1. wurtzite AlN [P6₃mc, #186], Be on the Al site (BeAl), charge 0, spin 1/2, about C3v symmetry, nucleus: Al with 4 N at 1.89 to 1.91 Å, 4.97 Å from the atom with the most spin, mean of 3 alike: DD-PBE0 on HSE06 geometries (remark: the isotropic part lacks core polarization) ²⁷Al Fermi contact coupling A_iso 1.77 MHz, b(²⁷Al) = (A_∥ − A_iso)/2 0.75 MHz